gaseous RhI(CO)2, name: dicarbonyliodorhodium by G0W0@ωB97X-D3(BJ)//ωB97X-D3(BJ) (remark: not checked against measurements) => binding energy of occupied level 7, counted from the highest, with levels of like energy grouped 11.8 eV, binding energy of occupied level 8, counted from the highest, with levels of like energy grouped 16.7 eV, binding energy of occupied level 9, counted from the highest, with levels of like energy grouped 16.9 eV, binding energy of occupied level 10, counted from the highest, with levels of like energy grouped 16.9 eV, binding energy of occupied level 11, counted from the highest, with levels of like energy grouped 17.2 eV, binding energy of occupied level 12, counted from the highest, with levels of like energy grouped 19.8 eV
gaseous AlMe(SMe), name: (methanethiolato)(methyl)aluminium by G0W0@ωB97X-D3(BJ)//ωB97X-D3(BJ) (remark: not checked against measurements) => binding energy of occupied level 7, counted from the highest, with levels of like energy grouped 13.1 eV, binding energy of occupied level 8, counted from the highest, with levels of like energy grouped 13.4 eV, binding energy of occupied level 9, counted from the highest, with levels of like energy grouped 14.1 eV, binding energy of occupied level 10, counted from the highest, with levels of like energy grouped 15.0 eV, binding energy of occupied level 11, counted from the highest, with levels of like energy grouped 15.1 eV, binding energy of occupied level 12, counted from the highest, with levels of like energy grouped 20.1 eV
gaseous MoCl5(NCO), name: pentachloro(isocyanato)molybdenum by G0W0@ωB97X-D3(BJ)//ωB97X-D3(BJ) (remark: not checked against measurements) => binding energy of occupied level 7, counted from the highest, with levels of like energy grouped 13.2 eV, binding energy of occupied level 8, counted from the highest, with levels of like energy grouped 13.7 eV, binding energy of occupied level 9, counted from the highest, with levels of like energy grouped 14.2 eV, binding energy of occupied level 10, counted from the highest, with levels of like energy grouped 14.2 eV, binding energy of occupied level 11, counted from the highest, with levels of like energy grouped 14.8 eV, binding energy of occupied level 12, counted from the highest, with levels of like energy grouped 15.0 eV
gaseous Rh(PF3)4, name: tetrakis(trifluorophosphine)rhodium by G0W0@ωB97X-D3(BJ)//ωB97X-D3(BJ) (remark: not checked against measurements) => binding energy of occupied level 7, counted from the highest, with levels of like energy grouped 13.3 eV, binding energy of occupied level 8, counted from the highest, with levels of like energy grouped 13.5 eV, binding energy of occupied level 9, counted from the highest, with levels of like energy grouped 14.1 eV, binding energy of occupied level 10, counted from the highest, with levels of like energy grouped 14.8 eV, binding energy of occupied level 11, counted from the highest, with levels of like energy grouped 16.1 eV, binding energy of occupied level 12, counted from the highest, with levels of like energy grouped 16.5 eV
gaseous TiCl3(OAc), name: (acetato)trichlorotitanium by G0W0@ωB97X-D3(BJ)//ωB97X-D3(BJ) (remark: not checked against measurements) => binding energy of occupied level 7, counted from the highest, with levels of like energy grouped 12.9 eV, binding energy of occupied level 8, counted from the highest, with levels of like energy grouped 13.1 eV, binding energy of occupied level 9, counted from the highest, with levels of like energy grouped 13.3 eV, binding energy of occupied level 10, counted from the highest, with levels of like energy grouped 13.7 eV, binding energy of occupied level 11, counted from the highest, with levels of like energy grouped 15.0 eV, binding energy of occupied level 12, counted from the highest, with levels of like energy grouped 15.5 eV
gaseous IF6, name: iodine hexafluoride by G0W0@ωB97X-D3(BJ)//ωB97X-D3(BJ) (remark: not checked against measurements) => binding energy of occupied level 7, counted from the highest, with levels of like energy grouped 20.1 eV, binding energy of occupied level 8, counted from the highest, with levels of like energy grouped 20.5 eV, binding energy of occupied level 9, counted from the highest, with levels of like energy grouped 26.0 eV, binding energy of occupied level 10, counted from the highest, with levels of like energy grouped 37.4 eV, binding energy of occupied level 11, counted from the highest, with levels of like energy grouped 38.3 eV, binding energy of occupied level 12, counted from the highest, with levels of like energy grouped 39.6 eV
gaseous SiH(OEt), name: ethoxohydridosilicon by G0W0@ωB97X-D3(BJ)//ωB97X-D3(BJ) => binding energy of occupied level 7, counted from the highest, with levels of like energy grouped 16.5 eV, binding energy of occupied level 8, counted from the highest, with levels of like energy grouped 17.9 eV
gaseous HfH(NMe2)2, name: bis(dimethylamido)hydridohafnium by G0W0@ωB97X-D3(BJ)//ωB97X-D3(BJ) (remark: not checked against measurements) => binding energy of occupied level 7, counted from the highest, with levels of like energy grouped 13.2 eV, binding energy of occupied level 8, counted from the highest, with levels of like energy grouped 14.0 eV, binding energy of occupied level 9, counted from the highest, with levels of like energy grouped 15.2 eV, binding energy of occupied level 10, counted from the highest, with levels of like energy grouped 15.5 eV, binding energy of occupied level 11, counted from the highest, with levels of like energy grouped 15.6 eV, binding energy of occupied level 12, counted from the highest, with levels of like energy grouped 16.1 eV
gaseous GeF3(OH), name: trifluoro(hydroxy)germane by G0W0@ωB97X-D3(BJ)//ωB97X-D3(BJ) => binding energy of occupied level 7, counted from the highest, with levels of like energy grouped 18.8 eV
gaseous Ru(Me-amd)2(CO)2, name: dicarbonylbis(N,N'-dimethylacetamidinato)ruthenium by G0W0@ωB97X-D3(BJ)//ωB97X-D3(BJ) (remark: not checked against measurements) => binding energy of occupied level 7, counted from the highest, with levels of like energy grouped 11.5 eV, binding energy of occupied level 8, counted from the highest, with levels of like energy grouped 11.6 eV, binding energy of occupied level 9, counted from the highest, with levels of like energy grouped 11.8 eV, binding energy of occupied level 10, counted from the highest, with levels of like energy grouped 13.5 eV, binding energy of occupied level 11, counted from the highest, with levels of like energy grouped 13.8 eV, binding energy of occupied level 12, counted from the highest, with levels of like energy grouped 14.3 eV
gaseous SO2Br2, name: dibromodioxosulfur by G0W0@ωB97X-D3(BJ)//ωB97X-D3(BJ) => binding energy of occupied level 7, counted from the highest, with levels of like energy grouped 16.8 eV, binding energy of occupied level 8, counted from the highest, with levels of like energy grouped 17.5 eV, binding energy of occupied level 9, counted from the highest, with levels of like energy grouped 17.9 eV
gaseous Ag(allyl), name: (allyl)silver by G0W0@ωB97X-D3(BJ)//ωB97X-D3(BJ) (remark: not checked against measurements) => binding energy of occupied level 7, counted from the highest, with levels of like energy grouped 12.7 eV, binding energy of occupied level 8, counted from the highest, with levels of like energy grouped 13.1 eV, binding energy of occupied level 9, counted from the highest, with levels of like energy grouped 14.1 eV, binding energy of occupied level 10, counted from the highest, with levels of like energy grouped 15.4 eV, binding energy of occupied level 11, counted from the highest, with levels of like energy grouped 17.9 eV, binding energy of occupied level 12, counted from the highest, with levels of like energy grouped 21.0 eV